Simulation summary

Compound  Case  Functional  Remark  Result
O vacancy in the vicinity of the a-InGaZn4O7/a-Al2O3 interface  interface 2, depth 1.4 Å into a-InGaZn4O7, CN(In) = 2, CN(Zn) = 2  HSE06 hybrid DFT  one site in one model; one charge is only metastable; the glass itself may hold the carrier; not converged with the cell's size; a lower structure may be missing; this method missed its lab check; includes rebonding  Franck–Condon (vertical) transition level from charge +1 to +2, above Ev of a-InGaZn4O7 1.01 eV; ionic relaxation energy in charge state +2 after a vertical transition from charge state +1 1.63 eV; mass-weighted distortion ΔQ (+2/+1) 9.4 amu^½ Å
interstitial oxygen near the interface between amorphous HfO2 and the underlying amorphous InGaZn4O7  2.8 Å into the amorphous InGaZn4O7 from interface 1, bonded to 1 In + 1 O + 1 Zn at charge +1, bonded to 1 Ga + 3 Zn at charge -2  HSE06 hybrid DFT  one site in one model; the glass itself may hold the carrier; this method missed its lab check; includes rebonding  Franck–Condon (vertical) transition level from charge +1 to 0, above Ev of a-InGaZn4O7 2.37 eV; ionic relaxation energy in charge state 0 after a vertical transition from charge state +1 1.54 eV; mass-weighted distortion ΔQ (+1/0) 5.0 amu^½ Å